Computed values

compound  system  method  remark  result
a-InGaZnO (In:Ga:Zn = 2:3:1)  O atom (bonded to 2 In, 1 Ga and 1 Zn; 2.88 Å from the defect) at an O vacancy (charge 0; the missing O was bonded to 1 In and 2 Ga; nearest metals Ga at 1.6 Å, In at 1.7 Å, Ga at 2.2 Å, Zn at 2.9 Å and In at 3.1 Å)  HSE06 on r2SCAN geometries  such values missed their lab check; a learned potential made the glass; the sign means little, as η is near 1  quadrupole coupling C_Q of ¹⁷O 2.18 MHz
a-InGaZnO$_{4}$ obtained at a quenching rate of 3 K ps⁻¹  O atom (bonded to 2 Ga and 1 Zn; 3.03 Å from the defect) at an O vacancy with one H 2.3 Å away (charge -1; as H on metal; the missing O was bonded to 2 In and 1 Ga; the metals nearest to the vacant site are Ga at 1.4 Å, In at 1.8 Å, In at 2.2 Å, Ga at 3.3 Å and Zn at 3.5 Å)  r²SCAN  such values missed their lab check; a learned potential made the glass; metals trap two of the electrons, and in HSE06 such forms are almost never as stable as charge +1  quadrupole coupling C_Q of ¹⁷O 5.39 MHz; field-gradient asymmetry η 0.20